Simulation summary

BN, recoiling B atom, hexagonal BN structure, bonded to 3 N, 192-atom cell at 0 K, at r2SCAN+rVV10's lattice, kicked about 3° off [0001], 88° from pointing at a bonded neighbour, on a line that passes 0.2 Å from the N atom 3.2 Å ahead by r2SCAN molecular dynamics -> maximum kinetic energy of any atom other than the PKA at a recoil energy of 35.7 eV 14.4 eV, maximum kinetic energy of any atom other than the PKA at a recoil energy of 39.1 eV 17.5 eV, maximum kinetic energy of any atom other than the PKA at a recoil energy of 42.8 eV 20.9 eV
short-circuited LaNiO3(001)/wurtzite GaN(0001)/LaNiO3(001) capacitor with LaO-terminated electrodes, 8 cation planes, cubic perovskite LaNiO3 electrodes pseudomorphically strained to the film, single domain by spin-polarized r2SCAN+rVV10 on geometries relaxed without spin (remark: the same calculation in HSE06 missed its lab check; an electrode reconstructed; an interface reacted; in GaN, electron barriers came out too high and hole barriers too low) -> n-type Schottky barrier with polarisation pointing away from the interface 1.47 eV, EC − EF at the interface that the polarisation points towards 0.52 eV, p-type SBH (polarization away from the interface) 0.87 eV, hole barrier height for polarization directed toward the interface 1.81 eV
the reaction W(CH3)6* → W(CH2)(CH3)5* + H* on Si-terminated tetragonal WSi2(112) precovered with 4.8 I per nm², 1.24 nm² cell by optB88-vdW//rev-vdW-DF2 (remark: the same calculation in rev-vdW-DF2 missed its lab check on clean surfaces' barriers; the surface itself rearranges; the layer rearranges into a higher form than its reference, and a lower one may exist; a lower path, on which other bonds change too, may exist; only an estimate, as no saddle converged; the clean surface's value is doubtful) -> transition-state destabilization relative to the clean surface, both energies referenced to the gas (positive = less stable) 1.95 eV
HfZrO4 in Pc, F on O's site next to Ga on Hf's site, polar orthorhombic phase, Hf and Zr in alternate (001) planes, charge -1, spin 1/2, on the O site with 2 Hf and 1 Zr at a mean 2.11 Å, about C1 symmetry, nucleus: F with 1 Hf at 2.07 Å and 1 Zr at 2.20 Å, part of the defect, 2.54 Å from the atom with the most spin by HSE (remark: this charge is never the stable one; in a test radical the isotropic part was over 25% off the all-electron value) -> smallest-magnitude ¹⁹F HFC tensor principal component 271 MHz, intermediate-magnitude principal value of the ¹⁹F hyperfine tensor 272 MHz, principal fluorine-19 hyperfine coupling of greatest magnitude 359 MHz, core-electron contribution A1c to the ¹⁹F Fermi contact term -13.5 MHz
amorphous phase of In-Ga-Zn-O with 2:1:3 cation stoichiometry, O atom (neighbours Ga at 1.87 Å (which has 4 O), Ga at 1.92 Å (4 O), Zn at 2.00 Å (4 O); 1.8 Å from the defect) at an O vacancy (charge +2; the missing O was bonded to 1 In, 1 Ga and 2 Zn; nearest metals Zn at 2.2 Å, Ga at 2.3 Å, Zn at 2.4 Å, In at 2.6 Å and Zn at 3.4 Å) by LAK ΔSCF on r2SCAN geometries (remark: not checked against measurements; a learned potential made the glass; without the cell's charged background, about 0.2 eV higher per unit of positive charge) -> oxygen 1s core-level binding energy minus its mean value in the film without defects 0.45 eV
amorphous phase of In-Ga-Zn-O with 1:3:2 cation stoichiometry, H on metal at an O vacancy holding two H (charge +2) by r²SCAN (remark: such values missed their lab check, which had only other elements; a learned potential made the glass; some sites include a lasting rearrangement of the glass) -> unsigned quadrupolar coupling C_Q of the ²H nucleus, average of 8 sites 0.066 MHz, unsigned quadrupolar coupling C_Q of the ²H nucleus, lowest value among 8 sites 0.031 MHz, max. absolute ²H QCC (C_Q, 8 sites) 0.104 MHz, variability (1 SD) in the magnitude of the ²H QCC (C_Q) across 8 sites 0.024 MHz
aqueous Al(OH)F(H2O)-NHAl(OH)2(H2O) + F⁻ reaction (Al–N cleavage, AlN cluster model), 3 additional explicit water molecules, 1 M etchant, pathway in which the metal first binds the incoming group by ωB97M-V/SMD//B3LYP-D4 (remark: this method missed its lab check; includes the metal's uptake of water; the metal may hold too few waters; forms with a further bridge, which can be much lower, were left out) -> relative Gibbs energy of the pre-reactive complex (25 °C, separated reactants as zero) -1.8 kJ mol⁻¹, activation free energy ΔG‡ from the isolated reactants to TS1 at 25 °C (H transfer with formation of the Al-F bond) 8.1 kJ mol⁻¹, ΔG(INT) relative to isolated reactants (bond unbroken, new metal-bound group other than H₂O, T = 25 °C) -31.6 kJ mol⁻¹, G(TS2) − G(separated reactants) for the Al–N bond-breaking step at 25 °C 15.2 kJ mol⁻¹, Gibbs free energy of the product complex relative to the separated reactants at 25 °C -71.0 kJ mol⁻¹
diamond cubic Si in Fd-3m, Bi on Si's site next to interstitial Si, net spin 1 μB at charge +2 and 0 μB at charge +1, in a metastable form at charge +2 by r²SCAN (remark: one charge is never the lowest (negative U); the pair isn't bound at some charges; such values missed their lab check) -> Franck–Condon shift dFC in charge state +2, from the geometry of charge state +1 0.42 eV